compound & space group & theory & lowest optical phonon at the zone centre (negative if imaginary) [cm⁻¹] \\
\hline
trigonal AlGaAsSb & P3m1 & PBEsol & 48.16 \\
trigonal Cd3S2Se & P-3m1 & PET-OMAD-S (machine-learned potential) & 59.57 \\